Simulation summary

wurtzite zinc monoxide, Cd-on-Zn substitution, neutral, 1e20 defects/cm³, 300 K, relaxation-time approximation; r²SCAN + T-matrix and Boltzmann transport (remark: this method missed its lab check); frequency at which the cumulative κL reaches 50% of its total 2.3 THz; phonon mean-free-path threshold below which 50% of heat conduction occurs 74 nm